Task: estimate the PBE+D3(BJ) result for monoclinic zirconium tetraiodide (ZrI₄) (P2/c, No. 13) (+2.4% axial strain in the [100] direction).
Answer: calculated smallest direct gap 1.791 eV